HSE06 hybrid DFT run on CuGaTeS (I212121, orthorhombic) finished: calculated minimum direct energy gap = 1.36 eV